When Au$_{2}$CuIn (I4/mmm, tetragonal) is calculated with r2SCAN+rVV10, the density of states N(E) averaged over approximately E$_{F}$ ± 0.2 eV is 0.261 states/eV per atom and the avg. Fermi velocity v$_{F}$ is 14.05 10⁵ m/s. We ran DFT (PBEsol) on Cs2GeCl5Br (I4mm) and found that its atomic volume is 30.4 A^3/atom. We ran HISS on CoAgTe$_{4}$ (P2/m, monoclinic) (at 1.5 GPa) and found that its frequency of the lowest Γ-point optical mode (negative values denote imaginary frequencies) is 65.65 cm^-1. When YFe$_{2}$SiP (I4mm, tetragonal) is calculated with SevenNet-l3i5 (machine-learned potential) (remark: without LO-TO splitting), the highest phonon wavenumber at q = 0 (without LO–TO splitting) is 409 cm^-1. We ran TPSS on Cu$_{2}$CdSiSTe$_{3}$ (Cm, monoclinic) (remark: doubtful: it includes the strain energy of another functional's geometry) and found that its heat of formation is -0.17 eV per atom. We ran r2SCAN meta-GGA on alpha-Ga2O3 (R-3c) (+1% biaxial strain in the (10-10) plane) and found that its theoretical E$_{g}$^dir is 3.540 eV. As measured, unstrained Ga2O3 (α (corundum), R-3c) has a smallest direct gap of 5.3 eV. We ran HSE06 hybrid DFT on ordered SrSe$_{0.8}$Te$_{0.2}$ (Immm, orthorhombic) (remark: without LO-TO splitting) and found that its highest phonon wavenumber at q = 0 (without LO–TO splitting) is 176 cm^-1. When YCuIn (P6$_{3}$/mmc, hexagonal) is calculated with MACE-MPA-0 (machine-learned potential), the atomic volume is 21.9 A^3/atom.